DFT results

SrPdIrO₆ (P3̄1c, trigonal), absolute temperature 600 K by r2SCAN → cubic anharmonic force as a percentage of the harmonic force at classical thermal displacements 20, four-phonon scattering as a percentage of all scattering of heat-carrying phonons 10, tunnelling contribution as a percentage of thermal conductivity 9